First-principles data

1. Ta2Ca4O9 in #165: r²SCAN vib. free energy (50 K) 64 meV/atom, vib. free energy (100 K) 63 meV/atom, vib. free energy (200 K) 54 meV/atom, vib. free energy (298 K) 37 meV/atom, vib. free energy (600 K) -50 meV/atom, vib. free energy (1000 K) -221 meV/atom
2. ZrSn2 in Fddd: r²SCAN avg. on-site spring constant k of Zr 135 N/m, avg. on-site spring constant k of Sn 109 N/m
3. Fe4YLa3O12 in #6: r2SCAN+U La-projected mean phonon frequency 132 1/cm, Y-projected mean phonon frequency 161 1/cm, Fe-projected mean phonon frequency 256 1/cm, O-projected mean phonon frequency 388 1/cm
4. ordered In0.5Ga0.5O in #166: r²SCAN avg. on-site spring constant k of In 120 N/m, avg. on-site spring constant k of Ga 261 N/m, avg. on-site spring constant k of O 199 N/m
5. Bi2S3 in C2/m: r2SCAN+SOC (remark: The undoped crystal's own electrons and holes change the coefficient by 10 μV/K or more up to 10¹⁹ per cm³ at 600 K and up to 10²⁰ at 900 K, and the second set's often at heavier doping and lower temperature too. Those values, of which some even have their sign reversed, hang on the gap, and on giving electrons and holes the same relaxation time. r2SCAN usually makes a gap too narrow. HSE06 gives these bands a gap of 0.62 eV) intrinsic thermopower at 300 K with a scattering rate proportional to the density of states -664 μV K⁻¹, intrinsic thermopower at 600 K with a scattering rate proportional to the density of states -349 μV K⁻¹, intrinsic thermopower at 900 K with a scattering rate proportional to the density of states -243 μV K⁻¹
6. Cu2YLiP2 in #164, hole-type charge carriers: r2SCAN+SOC (remark: The undoped crystal's own electrons and holes change the coefficient by 10 μV/K or more up to 10²⁰ per cm³ at 300 K, up to 10²¹ at 600 K and up to 10²¹ at 900 K, and the second set's often at heavier doping and lower temperature too. Those values, of which some even have their sign reversed, hang on the overlap, and on giving electrons and holes the same relaxation time. r2SCAN can close a real gap. HSE06 gives these bands no gap) thermoelectric power at 300 K and a carrier density of 1e+18 cm⁻³ -8 μV K⁻¹, thermoelectric power at 300 K and a carrier density of 1e+19 cm⁻³ -8 μV K⁻¹, thermoelectric power at 300 K and a carrier density of 1e+20 cm⁻³ -7 μV K⁻¹, thermoelectric power at 300 K and a carrier density of 1e+21 cm⁻³ 22 μV K⁻¹
7. GaZnON in #26: r²SCAN Zn rms displacement from equilibrium along a, ⟨u_a²⟩^(1/2), at 298 K 0.073 angstrom, RMS atomic displacement (Zn, b axis, 298 K) 0.076 angstrom, root mean square atomic displacement (Zn, ∥ c, 298 K) 0.083 angstrom, Ga rms displacement from equilibrium along a, ⟨u_a²⟩^(1/2), at 298 K 0.067 angstrom, RMS atomic displacement (Ga, b axis, 298 K) 0.067 angstrom, root mean square atomic displacement (Ga, ∥ c, 298 K) 0.067 angstrom
8. SnBa2SbP in #11: HSE06+SOC intrinsic thermopower at 300 K with a scattering rate proportional to the density of states -403 μV K⁻¹, intrinsic thermopower at 600 K with a scattering rate proportional to the density of states -231 μV K⁻¹, intrinsic thermopower at 900 K with a scattering rate proportional to the density of states -173 μV K⁻¹
9. GdRbSe2 in #166: r2SCAN+rVV10 Rb-projected mean phonon frequency 82 1/cm, Gd-projected mean phonon frequency 103 1/cm, Se-projected mean phonon frequency 129 1/cm
10. niobium(V) oxychloride (NbOCl3) in #113: r2SCAN+rVV10 root mean square atomic displacement (Nb, ∥ c, 298 K) 0.074 angstrom, square root of the mean-square displacement (MSD) of Nb along an axis normal to c at 298 K 0.129 angstrom, root mean square atomic displacement (O, ∥ c, 298 K) 0.078 angstrom, square root of the mean-square displacement (MSD) of O along an axis normal to c at 298 K 0.156 angstrom, root mean square atomic displacement (Cl, ∥ c, 298 K) 0.156 angstrom, square root of the mean-square displacement (MSD) of Cl along an axis normal to c at 298 K 0.145 angstrom
11. AlHg2CuTe4 in #31, n-type carriers: r2SCAN+SOC (remark: The undoped crystal's own electrons and holes change the coefficient by 10 μV/K or more up to 10¹⁸ per cm³ at 900 K, and the second set's often at heavier doping and lower temperature too. Those values hang on the gap, and on giving electrons and holes the same relaxation time. r2SCAN usually makes a gap too narrow. HSE06 gives these bands a gap of 0.80 eV) thermoelectric power at 900 K and a carrier density of 1e+18 cm⁻³ -216 μV K⁻¹, thermoelectric power at 900 K and a carrier density of 1e+19 cm⁻³ -178 μV K⁻¹, thermoelectric power at 900 K and a carrier density of 1e+20 cm⁻³ -142 μV K⁻¹
12. ordered BeSnAs1.5P0.5 in #5, at T = 300 K: r²SCAN upper cut-off frequency enclosing 50% of the integrated spectral thermal conductivity κ(ω) 47 1/cm, upper cut-off frequency enclosing 90% of the integrated spectral thermal conductivity κ(ω) 88 1/cm